First-principles data

pristine (10-10) facet of β-phase Si₃N₄, C atom (bonded to 3 H and Si; C-Si 1.84 Å; one of 2 alike) of intact adsorbed SiMe3(NMe2), coverage 0.76 per nm²
functional: r²SCAN+rVV10
remark: a bond of the surface opens
shortest C-H bond distance: 1.09 Å
longest C-H bond distance: 1.10 Å
height relative to the topmost heavy atom of the surface before adsorption: 3.0 Å

hydroxylated (101) face of α-cristobalite SiO₂ with 4.9 OH nm⁻² present as single silanols, band of the bend of SH bonded to Hf (mixed with the torsion of OH bonded to Si; one mode per cell) at the reacting site after the step O-HfBr3* + H2S → O-HfBr2(SH)* + HBr (earlier: HfBr4 binds at O-H and loses Br as HBr), 1.6 nm² cell
functional: rev-vdW-DF2
remark: not checked against measurements; the product may have lower forms
out-of-plane IR intensity per cell: 0.3 km/mol

bare WC(0001), ending in W, ordered monolayer of the carboxylic acid C11H5F17O2 (R-COOH → RCOO* + ½ H2, R = 1H,1H,2H,2H-perfluorodecyl), 3.42 molecules per nm², 1 per cell
functional: BEEF-vdW on rev-vdW-DF2 geometries
remark: not checked against measurements; a carboxylate has bent over, and binds through its carbon too
monolayer formation energy per molecule from the uncoated substrate and the vapor (negative values favorable): -2.03 eV

wurtzite AlN (space group P63mc), Li on Al's site next to Sc on Al's site, charge +1, spin 3/2, about Cs symmetry, nucleus: Al with 4 N at 1.87 to 1.89 Å, 5.1 Å from the atom with the most spin, mean of 2 alike
functional: HSE06
quadrupole coupling constant C_Q(²⁷Al): 3.73 MHz
EFG asymmetry (V_xx − V_yy)/V_zz: 0.47
∫(ρ↑ − ρ↓) dV over the atom's Voronoi cell: -0.004 electrons
PAW-sphere s spin population of the atom: -0.003 electrons
PAW-sphere p spin population of the atom: -0.005 electrons
d-orbital spin population in the atom's PAW sphere: 0.004 electrons

wurtzite gallium mononitride (space group P6₃mc, no. 186), (B_Ga + As_N) complex, net spin 0 μB at charge +2 and 1 μB at charge +1
functional: r²SCAN
remark: one charge would lose its carrier to a band; from an extrapolated curve; such barriers missed their lab check, and real ones can be far lower
classical electron-capture energy barrier from the crossing of the configuration-coordinate curves, initial charge +2: 0.12 eV

the reaction Ir(C2H4)2(acac)* → Ir(C2H4)(acac)* + C2H4* on Ir(111) precovered with 5.6 NH per nm², 1.61 nm² cell, acac: acetylacetonate
functional: rev-vdW-DF2
remark: this method missed its lab check on clean surfaces' barriers; the layer has a lower arrangement that the search missed; the layer rearranges into a higher form than its reference, and a lower one may exist; the search may have missed a lower arrangement of the layer; any barrier to entering the layer is left out
transition-state energy referenced to the vapour-phase reactant: -0.31 eV

O vacancy near the interface of amorphous Al₂O₃ on monolayer MoS₂, 3.7 Å into the amorphous Al2O3 from interface 1, total charge +1, reaction: H in the O vacancy → the vacancy + H on a nearby anion
functional: HISS
remark: one path at one site in one model; not checked against measurements
activation energy of the forward reaction: 3.40 eV
reverse reaction barrier: 0.37 eV
energy difference between final and initial states, E_f − E_i: 3.03 eV

reaction HfCpCl* → Hf(Cp)* + Cl* on Hf/N-terminated HfN(100)
functional: rev-vdW-DF2
remark: this method puts whole depositions too far uphill
reaction energy with each species adsorbed separately: 0.79 eV

amorphous indium gallium zinc oxide with an atomic ratio of In:Ga:Zn = 5:1:6, metal with a share of the trapped electrons at an O vacancy (charge 0)
functional: LAK on r²SCAN geometries
remark: such values missed their lab check; a learned potential made the glass; some sites may ionize in a larger cell; some sites include a lasting rearrangement of the glass
upper end of the range of unsigned ⁷¹Ga quadrupole couplings C_Q at 7 such gallium sites: 23.1 MHz
1σ dispersion of the absolute quadrupole coupling constant C_Q of gallium-71 over 7 sites occupied by gallium: 4.4 MHz

gaseous BH2Br, name: bromoborane
functional: binary-encounter-Bethe (BEB) theory on Hartree-Fock orbitals with an ωB97M-V threshold
remark: this method missed its lab check
peak total electron-impact ionisation cross-section: 6.57 Å²

cassiterite (tin(IV) oxide), Cr_Sn center, charge 0, spin 1, about D2h symmetry, nucleus: Sn with 6 O at 2.06 to 2.08 Å, 3.69 Å from the atom with the most spin, mean of 4 alike
functional: PBEsol on HSE06 geometries
∫(ρ↑ − ρ↓) dV over the atom's Voronoi cell: 0.002 electrons

OH-terminated amorphous InGaZnO₄ (6.9 OH nm⁻²), band of the Hf-O stretch of OH bonded to Hf and In (mixed with the bend of OH bonded to Ga and In; one mode per cell) at the reacting site before the step O-H* + O-HfCl3* → (O)2HfCl2* + HCl (earlier: HfCl4 binds at O-H and loses Cl as HCl), 1.2 nm² cell
functional: PBEsol
remark: one small patch, and a learned potential made the glass
average length of the stretching bonds: 2.030 Å

TiI₄* → TiI₃* + I* on Al₃Ti(110), Al-terminated, 5.7 C₂H₅ nm⁻² precoverage, 1.4 nm² cell
functional: harmonic transition-state theory on optB88-vdW//rev-vdW-DF2
remark: the same calculation in rev-vdW-DF2 missed its lab check on clean surfaces' barriers; the saddle has no imaginary mode on a rigid slab; the program warned about an electronic state; the layer rearranges into a higher form than its reference, and a lower one may exist; may be too fast, as any rise to the separated fragments isn't counted
base-10 logarithm of the forward reaction rate constant in s⁻¹ at 200 °C: 1.3
base-10 logarithm of the forward reaction rate constant in s⁻¹ at 300 °C: 3.2
base-10 logarithm of the forward reaction rate constant in s⁻¹ at 400 °C: 4.6
log10(reaction probability per collision from the gas) at 300 °C, site blocking by the layer ignored: -8.5

HF/H₃O⁺ attack on the Si-O bond of Si(C(CH₃)₃)(OH)₂-OSiH₃ in water (cluster model of a low-k dielectric or a silane monolayer), 3 further explicit waters, etchant at 1 mol/L, its parts already together, associative path
functional: LC-ωPBE-D3(BJ)/SMD//B3LYP-D4
remark: this method missed its lab check; in ωB97M-V/SMD it lies below a neighboring minimum, so is no barrier from that side
Gibbs free energy of TS3 (H transfer) relative to the separated reactants at 25 °C: 59.7 kJ/mol
G(TS4) − G(separated reactants) for Si-O cleavage at 25 °C: 60.2 kJ/mol

Cl diffusion along the Σ13 (320)[001] symmetric tilt grain boundary in fcc Cu
functional: PBEsol
remark: the same calculation in r2SCAN missed its lab check; may depend on the cell's width
Cl interstitial/interstitialcy migration energy, [001] direction: 0.84 eV
Cl interstitial/interstitialcy migration energy, [2-30] direction: 1.43 eV

process e⁻ + AsCl₂(NiPr₂) → AsCl₂⁻ + NiPr₂ (DEA, gas phase)
functional: r²SCAN-D4//ωB97X-D3(BJ)
remark: not checked against measurements; a ground state's spin is unsure
thermochemical threshold at 0 K: 0.68 eV

MoCl₅ on B/Mo(321) at an B precoverage of 16.2 atoms/nm², 1.11 nm² cell
functional: rev-vdW-DF2
remark: this method missed its lab check on clean surfaces; it may split as it lands; the search may have missed a lower arrangement of the layer
adsorption energy E_ads (negative = bound): -4.24 eV

V(C₃H₂O₄)(H₂O)₄⁺ (aq), octahedral, triplet, ligand bound by 2 carboxyl O; ligand, in any protonation state: malonate
functional: B3LYP-D4/C-PCM with no outer waters
oxygen–hydrogen bond length for the most positive hydrogen: 0.972 Å
vibrational zero-point energy: 402.8 kJ/mol
number of atoms directly bonded to the vanadium atom: 6

diffusion of the pair of substitutional Cl and a vacancy on N sites in bulk WC-type TaN
functional: RPBE
remark: not checked against measurements; not relaxed in its magnetic state
migration activation energy: 3.64 eV

monoclinic HfO₂(-111) fluorinated to 18.3 F atoms/nm², surface Hf atom (bonded to 3 O and 4 F, and to Cl of the adsorbate; 2.0 Å below the adsorbate-free surface's top heavy atom) beside intact adsorbed ZrCl4, coverage 0.76 per nm²
functional: r²SCAN ΔSCF on r²SCAN+rVV10 geometries
remark: its lab check passed, but had no case like this; the surface is metastable, as it has a lower form; partly dissociated, with a bond stretched by over 18%; less sure for a transition metal in a compound
initial-state part of BE(Hf 4f7/2) − BE(substrate Hf 4f7/2): 0.92 eV

diamond cubic Si (space group Fd-3m), interstitial F next to interstitial O, net spin 1 μB at charge 0 and 0 μB at charge -1, in a metastable form at charge 0
functional: r²SCAN
remark: one charge is never the lowest (negative U)
configuration-coordinate difference ΔQ between the q = 0 and q = -1 equilibrium geometries: 1.73 amu^½ Å
largest single-atom relaxation between charge states 0 and -1: 0.18 Å

amorphous indium gallium zinc oxide with an atomic ratio of In:Ga:Zn = 1:1:4, Zn atom (bonded to 5 O at 1.90 to 2.43 Å), defect-free, quenched sample 5
functional: HSE06 on r²SCAN geometries
remark: such values missed their lab check; a learned potential made the glass
⁶⁷Zn quadrupolar coupling constant C_Q: 28.9 MHz

rock-salt magnesium monoxide, Cᵢ center, charge +4, no free-carrier scattering, 1e20 defects/cm³
functional: HSE06 (partly with r²SCAN force constants) + T-matrix and Boltzmann transport
remark: the same calculation in r2SCAN missed its lab check on dopants that give free carriers; the defect's scattering is probably a little low
lattice thermal conductivity κ_L at 300 K for a boundary mean free path of 20 nm: 13.3 W m-1 K-1
lattice thermal conductivity κ_L at 300 K for a boundary mean free path of 100 nm: 19.1 W m-1 K-1
lattice thermal conductivity κ_L at 300 K for a boundary mean free path of 1000 nm: 25.5 W m-1 K-1

hydroxylated (0001) slab of wurtzite ZnO (bridging OH: 5.6 nm⁻²), F atom (bonded to Mo; accepting an H bond from O; one of 5 alike) of intact adsorbed MoF6, coverage 0.92 per nm²
functional: PBEsol ΔSCF on r²SCAN+rVV10 geometries
remark: its lab check passed, but had no case like this; the slab has an unscreened polarization field; partly dissociated, with a bond stretched by over 18%; the slab's own field lowers the top's lines by roughly 0.2 eV against the substrate's; a bond of the surface opens
F 1s core ionization energy (relative to the vacuum level of the surface with no adsorbate, calibrated using one experimental peak): 687.70 eV

theta-aluminum(III) oxide, V_Al center, on the Al site with 4 O neighbours at a mean 1.77 Å, net spin 3 μB at charge 0 and 2 μB at charge -1
functional: HISS
remark: the spin is unsure; such values missed their lab check
vertical optical emission energy, conduction band to defect, charge 0 before capture: 4.36 eV
vertical photoionisation energy for electron release from charge state -1: 7.64 eV
classical (Franck-Condon) emission energy for radiative hole capture at charge -1: 0.19 eV
E_abs for hole photoemission to the valence band from q = 0 (vertical): 3.48 eV

the reaction CH3CHCH3* → CH3CCH3* + H* on Al-terminated Ni2Al3(10-11)
functional: r²SCAN+rVV10//rev-vdW-DF2
remark: not checked against measurements
reaction energy with each species adsorbed separately: 0.20 eV

gas-phase dissociation VCl3(OtBu)⁻ → VCl2(OtBu)⁻ + Cl
functional: ωB97M-V//ωB97X-D3(BJ)
remark: not checked against measurements
dissociation energy D_0: 4.30 eV

reactant complex of the gas-phase abstraction Sc(acac)3 + CH3 → Sc(CH3C(O)CHC(CH2)O)(acac)2 + CH4, doublet; acac: acetylacetonate
functional: PW6B95-D3(BJ)//ωB97X-D3(BJ)
remark: not checked against measurements
H_rel (298 K, separated reactants as zero): -8.7 kJ/mol

the reaction Rh(EtCp)(cod)* → Rh(cyclo[CH2CH2CHCHCH2CHCHCH])(EtCp)* + H* on Rh(211) precovered with 7.9 O per nm², 1.78 nm² cell, cod: 1,5-cyclooctadiene
functional: rev-vdW-DF2
remark: the layer rearranges into a higher form than its reference, and a lower one may exist
stretched C-H bond length in the TS geometry (bond breaking): 1.68 Å
absolute value of the transition-state imaginary frequency, frozen slab: 796 cm^-1
net QTAIM charge on the adsorbate in the transition state: 0.50 e
ΔE_ZPE‡ for the forward reaction: -0.22 eV

AlCl3 adsorbed on Al/Ru-terminated RuAl(110)
functional: optB88-vdW//rev-vdW-DF2
remark: the same calculation in rev-vdW-DF2 missed its lab check
adsorption energy E_ads (negative = bound): -2.28 eV
formation energy relative to Al(s), HCl(g) and H₂(g): -5.56 eV

baddeleyite (zirconium(IV) oxide), Nb_Zr center, charge -1, spin 1, about C1 symmetry, nucleus: Nb with 7 O at 2.11 to 2.28 Å, part of the defect and with the most spin
functional: PBEsol on HSE06 geometries
remark: transition-metal guests' couplings missed their lab check; much of the isotropic part may be the PAW potential's error; the PAW potential put a test molecule's isotropic part far off; the orbital term is left out, and may be large
⁹³Nb Fermi contact hyperfine coupling a_iso: -126 MHz

C_i near the interface of nitrided SiO₂ with polar-face 4H-SiC, 0.6 Å into the amorphous SiO2 from interface 2, the C face, (000-1), of 4H-SiC against nitrided SiO2, bonded to 1 C + 3 Si at charge +2, bonded to 1 C + 2 Si at charge -4
functional: HISS
remark: one site in one model; includes a wider rearrangement of the stack; its rebonding leaves an atom further out short of a bond; the defect moves or rebonds away from this site; the same calculation in HSE06 missed its lab check
effective correlation energy U_eff at charge state -1: 0.66 eV